Simulation summary

Q: What does PET-OMat-S (machine-learned potential) give for AlFe3Ge in Pm-3m?
A: The single-crystal elastic constant C11 is 241.2 GPa, the single-crystal elastic constant C12 is -23.53 GPa and the single-crystal elastic constant C44 is -25.03 GPa.

Q: What does PET-MAD-S 1.6 (machine-learned potential) give for ZnPb2Se3 in P-3m1 (lattice parameters set to Pb2CdSe3 values)?
A: The single-crystal elastic constant C11 is 31.59 GPa, the single-crystal elastic constant C12 is 66.27 GPa, the single-crystal elastic constant C13 is 31.38 GPa, the single-crystal elastic constant C33 is 76.02 GPa and the single-crystal elastic constant C44 is 10.45 GPa.

Q: What does GFN1-xTB (tight binding) give for Ga3YN4 in Pm-3m (lattice parameters set to ScGa3N4 values)?
A: The single-crystal elastic constant C11 is -113.1 GPa, the single-crystal elastic constant C12 is -438.6 GPa and the single-crystal elastic constant C44 is 74.62 GPa.

Task: estimate the PET-OMAD-S (machine-learned potential) result for TaAgAs2 in R-3m.
Answer: single-crystal elastic constant C11 96.65 GPa, single-crystal elastic constant C12 63.89 GPa, single-crystal elastic constant C13 90.74 GPa, single-crystal elastic constant C33 165.5 GPa and single-crystal elastic constant C44 2.13 GPa

Task: estimate the GGA-PBEsol result for Sn2Pd4Au3 in P-3m1.
Answer: single-crystal elastic constant C11 109.2 GPa, single-crystal elastic constant C12 115.8 GPa, single-crystal elastic constant C13 113.5 GPa, single-crystal elastic constant C33 170.3 GPa and single-crystal elastic constant C44 53.81 GPa

Q: What does PET-OMAD-S (machine-learned potential) give for anatase-type zirconium(IV) oxide in I41/amd?
A: The single-crystal elastic constant C11 is 320.0 GPa, the single-crystal elastic constant C12 is 105.8 GPa, the single-crystal elastic constant C13 is 136.8 GPa, the single-crystal elastic constant C33 is 205.1 GPa and the single-crystal elastic constant C44 is 0.16 GPa.

Task: estimate the PET-MAD-S 1.6 (machine-learned potential) result for TlScTe2 in I4/mcm (remark: doubtful: the cell is unstable against strain in DFT).
Answer: single-crystal elastic constant C11 28.56 GPa, single-crystal elastic constant C12 11.37 GPa, single-crystal elastic constant C13 12.93 GPa, single-crystal elastic constant C33 57.33 GPa and single-crystal elastic constant C44 -1.20 GPa

Q: What does SevenNet-0 (machine-learned potential) give for Sr3EuSi8 in R32?
A: The single-crystal elastic constant C11 is 72.95 GPa, the single-crystal elastic constant C12 is 54.73 GPa, the single-crystal elastic constant C13 is 47.94 GPa, the single-crystal elastic constant C33 is 85.89 GPa and the single-crystal elastic constant C44 is 4.91 GPa.

Q: What does MACE-MPA-0 (machine-learned potential) give for Sn3Pd7Ag2 in P3m1?
A: The single-crystal elastic constant C11 is 172.4 GPa, the single-crystal elastic constant C12 is 110.6 GPa, the single-crystal elastic constant C13 is 83.63 GPa, the single-crystal elastic constant C33 is 168.7 GPa and the single-crystal elastic constant C44 is 14.17 GPa.

Task: estimate the MACE-MPA-0 (machine-learned potential) result for GaYAs2 in P3m1.
Answer: single-crystal elastic constant C11 63.28 GPa, single-crystal elastic constant C12 29.28 GPa, single-crystal elastic constant C13 43.47 GPa, single-crystal elastic constant C33 104.8 GPa and single-crystal elastic constant C44 -1.28 GPa

Q: What does rev-vdW-DF2 give for B2NP in P-6m2 (lattice parameters set to B2NAs values) (remark: doubtful)?
A: The single-crystal elastic constant C11 is 149.2 GPa, the single-crystal elastic constant C12 is 272.8 GPa, the single-crystal elastic constant C13 is -10.69 GPa, the single-crystal elastic constant C33 is 28.81 GPa and the single-crystal elastic constant C44 is 20.12 GPa.

Task: estimate the PET-MAD-S 1.6 (machine-learned potential) result for WRb2F4Cl2 in P4/mmm (remark: doubtful: it relaxed to a cell whose proportions differ from the given one's by over 8%).
Answer: single-crystal elastic constant C11 87.47 GPa, single-crystal elastic constant C12 10.05 GPa, single-crystal elastic constant C13 11.50 GPa, single-crystal elastic constant C33 14.74 GPa and single-crystal elastic constant C44 9.55 GPa

Task: estimate the SevenNet-0 (machine-learned potential) result for ordered CaZr0.5Ti0.5O3 in P4mm.
Answer: single-crystal elastic constant C11 181.0 GPa, single-crystal elastic constant C12 46.05 GPa, single-crystal elastic constant C13 59.27 GPa, single-crystal elastic constant C33 48.09 GPa and single-crystal elastic constant C44 -29.96 GPa

Q: What does MACE-MPA-0 (machine-learned potential) give for SbBPAs in R3m?
A: The single-crystal elastic constant C11 is 104.4 GPa, the single-crystal elastic constant C12 is 42.59 GPa, the single-crystal elastic constant C13 is 22.73 GPa, the single-crystal elastic constant C33 is 81.48 GPa and the single-crystal elastic constant C44 is -2.26 GPa.

Q: What does EAM (force field) give for Al6AuCo in P-6m2?
A: The single-crystal elastic constant C11 is -114.3 GPa, the single-crystal elastic constant C12 is 263.7 GPa, the single-crystal elastic constant C13 is 55.74 GPa, the single-crystal elastic constant C33 is 151.6 GPa and the single-crystal elastic constant C44 is 1.41 GPa.

Q: What does r²SCAN give for elemental ruthenium in Im-3m (remark: doubtful: the cell is unstable against strain in DFT)?
A: The single-crystal elastic constant C11 is 62.02 GPa, the single-crystal elastic constant C12 is 430.8 GPa and the single-crystal elastic constant C44 is 188.0 GPa.

Task: estimate the SevenNet-l3i5 (machine-learned potential) result for Heusler Co2MoSi.
Answer: single-crystal elastic constant C11 222.9 GPa, single-crystal elastic constant C12 287.2 GPa and single-crystal elastic constant C44 -112.3 GPa

Q: What does GGA-PBE give for NbW3 in Pm-3m (remark: doubtful: the cell is unstable against strain in DFT)?
A: The single-crystal elastic constant C11 is -17.83 GPa, the single-crystal elastic constant C12 is 381.7 GPa and the single-crystal elastic constant C44 is -153.8 GPa.

Q: What does DFT-LDA give for cuprite-structure disilver oxide?
A: The single-crystal elastic constant C11 is 104.1 GPa, the single-crystal elastic constant C12 is 103.1 GPa and the single-crystal elastic constant C44 is -3.79 GPa.

Q: What does PET-OMat-S (machine-learned potential) give for Mg7K in P-6m2?
A: The single-crystal elastic constant C11 is 19.99 GPa, the single-crystal elastic constant C12 is 30.59 GPa, the single-crystal elastic constant C13 is 13.69 GPa, the single-crystal elastic constant C33 is 47.93 GPa and the single-crystal elastic constant C44 is 10.10 GPa.

Task: estimate the MACE-MPA-0 (machine-learned potential) result for SnNiCo2 in Fm-3m.
Answer: single-crystal elastic constant C11 176.9 GPa, single-crystal elastic constant C12 178.2 GPa and single-crystal elastic constant C44 99.52 GPa

Task: estimate the PET-MAD-S 1.6 (machine-learned potential) result for YInSiMoS8 in I-4m2.
Answer: single-crystal elastic constant C11 64.94 GPa, single-crystal elastic constant C12 28.39 GPa, single-crystal elastic constant C13 47.32 GPa, single-crystal elastic constant C33 136.9 GPa and single-crystal elastic constant C44 -15.33 GPa

Q: What does PET-OMat-S (machine-learned potential) give for SnCuHg2 in Fm-3m?
A: The single-crystal elastic constant C11 is 39.56 GPa, the single-crystal elastic constant C12 is 50.40 GPa and the single-crystal elastic constant C44 is -13.70 GPa.

Task: estimate the GGA-PBE result for HgPbSeTe in R3m.
Answer: single-crystal elastic constant C11 35.91 GPa, single-crystal elastic constant C12 29.87 GPa, single-crystal elastic constant C13 27.91 GPa, single-crystal elastic constant C33 35.01 GPa and single-crystal elastic constant C44 -2.60 GPa